Calculated properties

B2 NiAl (space group Pm3̄m), point defect Ir(Al), on 1 of 16 sublattice sites by r²SCAN → substitutional energy 1.3 eV
cubic TaNb₃C₄ (space group Pm3̄m), point defect W(Ta), on 1 of 4 sublattice sites by WC (remark: doubtful: it includes the strain energy of another functional's geometry) → substitutional energy 1.6 eV
trigonal YbPdTl (space group P31m), point defect Zr(Yb), on 1 of 9 sublattice sites by HSE06 (remark: doubtful: it includes the strain energy of another functional's geometry) → substitutional energy 0.7 eV
cubic Mg₂LaAg (space group F4̄3m), point defect Al(Mg) (next to 4 Ag and 4 Mg), on 1 of 16 sublattice sites by r²SCAN → substitutional energy -0.2 eV
trigonal La₃GeS₂ (space group P3̄m1), point defect Bi(Ge), on 1 of 4 sublattice sites by r2SCAN+SOC → substitutional energy -0.2 eV
orthorhombic MgGeN₂ (space group Pna2₁), vanadium at the Ge position, on 1 of 8 sublattice sites by PBEsol → substitutional energy -0.7 eV
tetragonal YPd₉In₂ (space group P4/mmm), point defect Ni(Pd) (site 4 of 4), on 1 of 18 sublattice sites by r²SCAN → substitutional energy 0.8 eV
orthorhombic La₂Pt₃GaSi₄ (space group C222), point defect Lu(La), on 1 of 6 sublattice sites by HSE06 → substitutional energy 0.8 eV
trigonal HfTiInN (space group P3̄m1), point defect Nb(Ti), on 1 of 8 sublattice sites by MACE-MPA-0 (machine-learned potential) → substitutional energy 0.9 eV
Sr2OI2 (space group Ibam), Te substituting for I, 1 in 12 by PBEsol → substitutional energy 2.3 eV
A15 Nb₃Ge, vanadium at the Ge position, on 1 of 8 sublattice sites by r²SCAN → substitutional energy 0.7 eV
SnTiNb2S8 (space group C2), Ag substituting for Sn, 1 in 4 by PET-OMAD-S (machine-learned potential) (remark: doubtful: it includes the strain energy of another functional's geometry) → substitutional energy 1.2 eV
tetragonal TiNb₂Mo₃ (space group P4/mmm), point defect Hf(Nb), on 1 of 8 sublattice sites by HSE06 (remark: doubtful: it includes the strain energy of another functional's geometry) → substitutional energy 0.7 eV
monoclinic RuPS (space group P2₁/c), point defect Te(S), on 1 of 12 sublattice sites by HSE06 → substitutional energy 1.7 eV
monoclinic Sr₂Zn₂As₃ (space group C2/m), point defect Cd(Zn) (site 1 of 2), on 1 of 12 sublattice sites by r2SCAN+D4 → substitutional energy 0.2 eV
trigonal HfZr₂SnSe₈ (space group P3̄m1), point defect In(Hf), on 1 of 4 sublattice sites by vdW-DF3-opt2 → substitutional energy 3.7 eV